Simulation summary

Formula & Symmetry & Method & Remark & Formation energy from the elements [eV atom⁻¹] & experimental value \\
\hline
Ni4In3 & I4/mmm & MACE-MPA-0 (machine-learned potential) & doubtful: it relaxed to a cell whose proportions differ from the given one's by over 8% & 0.02 & - \\
HfSHCl & R3m, rhombohedral & optB86b-vdW & doubtful: it includes the strain energy of another functional's geometry & -1.48 & - \\
CBrN & R3m, rhombohedral & RPA@r2SCAN & - & 0.45 & CBrN (Pmmn): formation enthalpy 33.58 kcal/mol (298 K) \\
V5IrSi2 & P-4m2 & r²SCAN & - & -0.65 & - \\
CaLaAg & I4mm, tetragonal & rMS-RPBEl & - & -0.15 & - \\
LuHgSn$_2$ & P4/nmm, tetragonal & HSE06 & doubtful: it includes the strain energy of another functional's geometry & -0.37 & - \\
Ta$_4$W$_5$ & P$\bar{3}$m1, trigonal & HSE06 & - & -0.11 & - \\
Ba$_2$GaTaO$_6$ & Fm$\bar{3}$m, cubic & r²SCAN & - & -3.05 & - \\
Ta$_2$W$_3$Ti$_2$ & R$\bar{3}$m, rhombohedral & OFR2 & - & 0.00 & - \\
Sn$_6$P$_3$Se$_4$S$_2$ & C2/m, monoclinic & PET-OMat-S (machine-learned potential) & doubtful: it includes the strain energy of another functional's geometry & -0.22 & - \\
PdNi$_3$Au$_3$In$_3$ & P3m1, trigonal & SOGGA11 & - & -0.17 & - \\
Fe$_3$CoPdNi & P3m1, trigonal & HSE06 & doubtful: it includes the strain energy of another functional's geometry & -0.11 & - \\
Cs$_2$AgCoCl$_6$ & P$\bar{3}$m1, trigonal & WC & doubtful: it includes the strain energy of another functional's geometry & -1.21 & - \\
K$_2$MnI$_6$ & Fm$\bar{3}$m, cubic & vdW-DF2 & doubtful: it includes the strain energy of another functional's geometry & -1.28 & - \\
UPd2Si2 & I4/mmm & MACE-MPA-0 (machine-learned potential) & - & -0.63 & - \\
Sr$_3$Fe$_2$O$_4$Cl$_2$ & I4/mmm, tetragonal & BEEF-vdW & doubtful: it includes the strain energy of another functional's geometry & -2.18 & - \\
η-Cu2In & P63/mmc & MACE-MPA-0 (machine-learned potential) & - & 0.10 & formation enthalpy -24 kJ/mol (η) \\
NbRh$_2$Co & Ama2, orthorhombic & PBEsol & - & -0.40 & - \\
Pb$_2$CdO$_3$ & I4/mmm, tetragonal & RPA@r2SCAN & - & -1.14 & - \\
ordered ScCo$_2$Sn$_{0.5}$Ge$_{0.5}$ & P4/nmm, tetragonal & LDA & doubtful: it includes the strain energy of another functional's geometry & -0.47 & - \\
BaSnZrTiO$_6$ & P4mm, tetragonal & PBEsol & - & -2.84 & - \\
Au$_2$HgSiSe$_4$ & Pmn2$_1$, orthorhombic & WC & doubtful: it includes the strain energy of another functional's geometry & -0.11 & - \\
ordered SrTe$_{0.25}$Se$_{0.75}$ & I4/mmm, tetragonal & PBEsol & - & -1.96 & - \\
Fe5Pt6Pd & Cmmm & TM & doubtful: it includes the strain energy of another functional's geometry & -0.19 & - \\